DFT results

| Crystal | Space group | Case | Theory | Result |
|---|---|---|---|---|
| β-lead(IV) oxide | - | +3% equibiaxial strain in (001) | WC | strain energy 11.54 meV per atom; avg. in-plane stress (+ = tension) 4.293 GPa |
| monoclinic Li2CrBr4 | C2/m, monoclinic | +1.6% biaxial strain parallel to (010), zero out-of-plane strain | r2SCAN | largest local spin magnetic moment μ_spin 3.788 μ_B; strain energy 1.607 meV per atom; avg. in-plane stress (+ = tension) 0.703 GPa |